DFT results

ωB97M-V//ωB97X-D3(BJ) predicts that the reactant complex of the gas-phase reaction HfCpCl3 + HOSiH2OSiH2OH → Hf(OSiH2OSiH2OH)Cl3 + CpH (singlet; second reactant: a molecular model of a pair of neighbouring silanols; surface modeled: silica) (remark: not checked against measurements) has a relative enthalpy at 298 K (vs. separated reactants) of -96.4 kJ/mol.
DFT (r2SCAN) gives Y2AlGe3 (Pnma) (r2SCAN structure, axes b < a < c) a ballistic conductance per unit area across the (111) plane of 0.271 ×10¹⁵ S/m².
r²SCAN ΔSCF on r²SCAN+rVV10 geometries gives an F atom (bonded to S, and to Hf of the surface) of intact adsorbed SF6 on hydroxylated monoclinic HfO2(-111), with 2.3 terminal OH and 2.3 bridging OH per nm² (coverage 0.76 per nm²) (remark: its lab check passed, but had no case like this; less sure, as electrons probably drifted into a level that the hole pulls down) a F 1s core ionization energy (relative to the vacuum level of the surface with no adsorbate, calibrated using one experimental peak) of 693.84 eV.
transition-state theory on ωB97M-V//r²SCAN+rVV10 predicts that HfI4 adsorbed on amorphous Si3N4 film surface with NH2 and NH site densities of 4.3 and 4.3 nm⁻², respectively (1.16 nm² cell, gas at 10 Pa) (remark: not checked against measurements; includes a surface proton's move; one patch of a glass that a learned potential made; the slab has a lower form) has a log10 of the fractional coverage of physisorbed or chemisorbed intact molecules in equilibrium with the gas at 250 °C, not counting reactions of 0.0.